r2SCAN+U run on Ag2ZnFeF7 in Imma, (101) surface, ending in 2 F over F, from the bulk band edges finished: VBM depth below vacuum = 6.49 eV
hybrid DFT (HSE06) run on Ca₃Si₈P₁₄(010) slab in P2₁/c, No. 14, terminated by Ca over P, from the bulk band edges finished: VBM depth below vacuum = 4.25 eV
hybrid DFT (HSE06) run on MnSrF₄(001) slab in I4₁/a, No. 88, terminated by 2 F over SrMn, from the bulk band edges finished: VBM depth below vacuum = 7.82 eV
r2SCAN+rVV10 run on wurtzite MgSe in P63mc, (10-10) surface, ending in MgSe over MgSe, from the bulk band edges finished: VBM depth below vacuum = 6.62 eV
r2SCAN+U run on Ba6Ni5O15 in R32, (11-20) surface, ending in 3 Ba over 3 O, from the bulk band edges finished: VBM depth below vacuum = 3.67 eV
r2SCAN+rVV10 run on Bi₃O₂S₃(001) slab in I4/mmm, No. 139, terminated by S over Bi, from the bulk band edges finished: VBM depth below vacuum = 4.74 eV
hybrid DFT (HSE06) run on AlGaAg₂Te₄(101) slab in I4̄, No. 82, terminated by Te over Al, from the bulk band edges finished: VBM depth below vacuum = 5.58 eV
hybrid DFT (HSE06) run on HgCs₂I₄(001) slab in P2₁/m, No. 11, terminated by Cs over I, from the bulk band edges finished: VBM depth below vacuum = 5.56 eV
r2SCAN+rVV10 run on SnHg₂Se₄(110) slab in I4̄, No. 82, terminated by a half layer of Se over Hg, from the bulk band edges finished: VBM depth below vacuum = 5.72 eV
r2SCAN+rVV10 run on AlAgTeS(110) slab in I2₁2₁2₁, No. 24, terminated by AgAlTe₂ over S, from the bulk band edges finished: VBM depth below vacuum = 5.66 eV
DFT (r2SCAN) run on CuLaBaS₃(100) slab in Pnma, No. 62, terminated by S over S (out of LaS), La (out of LaS) and Cu, from the bulk band edges finished: VBM depth below vacuum = 6.54 eV
hybrid DFT (HSE06) run on Cd(H₂PO₃)₂·H₂O(11̄0) slab in P1̄, No. 2, terminated by H (out of HO) over H, O (out of HO) and O, from the bulk band edges finished: VBM depth below vacuum = 8.43 eV
hybrid DFT (HSE06) run on Bi₂C₃O₉(111) slab in I2₁3, No. 199, terminated by 3 O over 3 O and 3 O, from the bulk band edges finished: VBM depth below vacuum = 8.13 eV
DFT (r2SCAN) run on WMg₃O₆(112̄0) slab in R3̄, No. 148, terminated by a half layer of Mg over O, from the bulk band edges finished: VBM depth below vacuum = 5.72 eV
hybrid DFT (HSE06) run on AgBi2F12 in P-1, (001) surface, ending in F over F and BiF, from the bulk band edges finished: VBM depth below vacuum = 11.06 eV
DFT (r2SCAN) run on Ca3Mg2Cu2As4 in P-3m1, (10-12) surface, ending in half a plane of Ca over Cu, from the bulk band edges finished: VBM depth below vacuum = 2.78 eV